PBE+D3 predicts that the (11-20) facet of PbSiC2 (space group R3m) (6.8 Å film) (remark: doubtful: it includes the strain energy of another functional's geometry) has a γ_surf of 0.53 J/m².

DFT (LDA) gives the (110) facet of ordered Sn0.5Ge0.5Sb (space group I-42d) (8.6 Å film) a γ_surf of 0.49 J/m².

DFT-r2SCAN gives the (100) facet of orthorhombic yttrium chromite (5.6 Å film) (remark: not the ground state; doubtful: it includes the strain energy of another functional's geometry) a γ_surf of 1.70 J/m².

DFT-PBE predicts that the (010) surface of HfTi2Si3C6 (space group Cm) (14.5 Å film) has a γ_surf of 1.69 J/m².

DFT-PBE predicts that the (11-20) facet of ordered Ge2.5Si0.5C (space group P3m1) (7.2 Å film) (remark: doubtful: it includes the strain energy of another functional's geometry) has a γ_surf of 0.54 J/m².

optB88-vdW predicts that the (11-20) facet of BaCaGa4P4 (space group P-3m1) (3.9 Å film) (remark: doubtful: it includes the strain energy of another functional's geometry) has a γ_surf of 0.70 J/m².

r2SCAN+rVV10 gives the (110) facet of rutile hafnium dioxide (space group P4_2/mnm) (10.4 Å film) a γ_surf of 1.57 J/m².

DFT-PBEsol predicts that the (010) facet of tantalum(V) oxide (space group Cmmm) (6.5 Å film) has a γ_surf of 0.79 J/m².

DFT-PBE gives the (001) facet of orthorhombic iron tetraboride (7.5 Å film) (remark: doubtful) a γ_surf of 2.52 J/m².

PBE+D3(BJ) gives the (110) facet of KNaSe (space group F-43m) (12.9 Å film) (remark: doubtful: it includes the strain energy of another functional's geometry) a γ_surf of 0.38 J/m².

DFT-r2SCAN predicts that the (11-20) facet of Mg2Hg2S3Se (space group R3m) (4.2 Å film) has a γ_surf of 0.28 J/m².

DFT (LDA) gives the (010) surface of HfPtSi2 (space group Pmc21) (13.6 Å film) (remark: doubtful: it includes the strain energy of another functional's geometry) a γ_surf of 2.93 J/m².